First-principles data

the reaction C2H4* → 2 CH2* on Mo/N-terminated β-Mo2N(001)
functional: r2SCAN+rVV10//rev-vdW-DF2
remark: the same calculation in rev-vdW-DF2 missed its lab check
activation energy (E_a) relative to the adsorbed reactant state: 1.63 eV
energy of the activated complex relative to the reactant in the gas phase: -0.06 eV